zinc beryllium telluride (ZnBe₂Te₃) (#9), at 300 K; DFT-r2SCAN; lattice thermal conductivity κL of an individual 100 nm crystallite along the a axis 6.9 W/(m·K); b-axis lattice thermal conductivity of a single 100 nm grain 5.9 W/(m·K); intragrain lattice thermal conductivity along c for a grain size of 100 nm 7.0 W/(m·K)
CaZrGeO₅ (#2), at 300 K; DFT-r2SCAN; lattice thermal conductivity κL of an individual 100 nm crystallite along the a axis 2.2 W/(m·K); b-axis lattice thermal conductivity of a single 100 nm grain 2.5 W/(m·K); intragrain lattice thermal conductivity along c for a grain size of 100 nm 2.4 W/(m·K)
Ce2(CN2)NCl (Cmmm), at 300 K; DFT-r2SCAN; lattice thermal conductivity κL of an individual 100 nm crystallite along the a axis 1.5 W/(m·K); b-axis lattice thermal conductivity of a single 100 nm grain 1.6 W/(m·K); intragrain lattice thermal conductivity along c for a grain size of 100 nm 4.0 W/(m·K)
magnesium aluminum sulfide (Mg₂Al₂S₅) (#164), at 300 K; r2SCAN+rVV10; lattice thermal conductivity κL of an individual 100 nm crystallite along the a axis 10 W/(m·K); b-axis lattice thermal conductivity of a single 100 nm grain 10 W/(m·K); intragrain lattice thermal conductivity along c for a grain size of 100 nm 0.72 W/(m·K)
Cu₂HgSnTeSe₃ (#8), at 300 K; r2SCAN+rVV10; lattice thermal conductivity κL of an individual 100 nm crystallite along the a axis 1.2 W/(m·K); b-axis lattice thermal conductivity of a single 100 nm grain 1.1 W/(m·K); intragrain lattice thermal conductivity along c for a grain size of 100 nm 0.91 W/(m·K)
YScS3 (Pnma), at 600 K; DFT-r2SCAN; lattice thermal conductivity κL of an individual 100 nm crystallite along the a axis 0.76 W/(m·K); b-axis lattice thermal conductivity of a single 100 nm grain 1.9 W/(m·K); intragrain lattice thermal conductivity along c for a grain size of 100 nm 0.98 W/(m·K)
AgGaSiS4 (I-4), at 600 K; DFT-r2SCAN; lattice thermal conductivity κL of an individual 100 nm crystallite along the a axis 0.92 W/(m·K); b-axis lattice thermal conductivity of a single 100 nm grain 0.92 W/(m·K); intragrain lattice thermal conductivity along c for a grain size of 100 nm 0.99 W/(m·K)
orthorhombic CaCl₂ (#58), at 300 K; r2SCAN+rVV10; lattice thermal conductivity κL of an individual 100 nm crystallite along the a axis 2.0 W/(m·K); b-axis lattice thermal conductivity of a single 100 nm grain 2.3 W/(m·K); intragrain lattice thermal conductivity along c for a grain size of 100 nm 2.4 W/(m·K)